Simulation summary

Within r2SCAN, substitutional silicon on the titanium site in rhombohedral barium titanate (space group R3m) (remark: this charge state isn't settled) is found to have a Bader charge of the Si atom in charge state +2 of 3.32 e and a Bader charge of the Si atom in charge state +1 of 3.30 e.